Calculated properties

Within r²SCAN, Nb₁₂Au₃Al in Pmmm is found to have a formation energy per atom of -0.2 eV/atom.

Within r²SCAN+rVV10, Ca₂La₄As₃N₂ in I4/mmm is found to have a formation energy per atom of -1.5 eV/atom.

Within r²SCAN, Mn₂VGe in Fm3̄m is found to have a formation energy per atom of -0.2 eV/atom.

Sc₂RhPuO₈ in Cmmm was studied in r²SCAN, where its formation energy per atom equals -2.6 eV/atom.

Within r²SCAN+rVV10, NaMgScBr₆ in P3̄1c is found to have a formation energy per atom of -1.8 eV/atom.

Within r²SCAN, HfTi₂N in Cmmm is found to have a formation energy per atom of -1.1 eV/atom.

Al₃AsTe₃ in Cm was studied in r²SCAN+rVV10, where its formation energy per atom equals -0.5 eV/atom.

Within r²SCAN, Mg₂Ag₃In in C2/c is found to have a formation energy per atom of -0.1 eV/atom.

Zr₂CoPdCu₂In₂ in P4̄m2 was studied in r²SCAN, where its formation energy per atom equals -0.4 eV/atom.

RbLiSO₃·2H₂O in Cm was studied in r²SCAN, where its formation energy per atom equals -1.5 eV/atom.

Within r²SCAN, Ba₂MgPt₂In₃ in Cm is found to have a formation energy per atom of -0.8 eV/atom.

Within r²SCAN, ScHfCoRu in F-43m is found to have a formation energy per atom of -0.6 eV/atom.

Within r²SCAN, Cu₂ZnAl₂ in Pmmn is found to have a formation energy per atom of -0.2 eV/atom.

In the lab, AlF3 (R-3c) shows a formation enthalpy of -361 kcal/mol, or -3.91 eV/atom (298 K). AlF₃ in Cmmm was studied in r²SCAN, where its formation energy per atom equals -3.8 eV/atom.

Cu₃Mn₃Te₂O₁₆ in Cm was studied in r²SCAN+U, where its formation energy per atom equals -1.2 eV/atom.

Within r²SCAN, L21 Ni₂FeAl is found to have a formation energy per atom of -0.3 eV/atom.

Na₂ThPuTe₄ in P2/m was studied in r²SCAN+rVV10, where its formation energy per atom equals -1.4 eV/atom.

Pt₈Ga₂Ge in C2/m was studied in r²SCAN, where its formation energy per atom equals -0.4 eV/atom.

VCo2B4 in Immm was studied in r²SCAN, where its formation energy per atom equals -0.5 eV/atom.

Within r²SCAN, HfNi₁₅Zn₄ in P4/mmm is found to have a formation energy per atom of -0.2 eV/atom.

Pb₂U₃S₈ in C2/m was studied in r²SCAN+rVV10, where its formation energy per atom equals -1.4 eV/atom.

Within r²SCAN, ordered NiRhGe₀.₅Si₀.₅ in P4mm is found to have a formation energy per atom of -0.5 eV/atom.

Within r²SCAN, Sr₂InNbO₆ in C2/m is found to have a formation energy per atom of -2.9 eV/atom.

MgTeO3 in Pnma was studied in r²SCAN, where its formation energy per atom equals -1.8 eV/atom.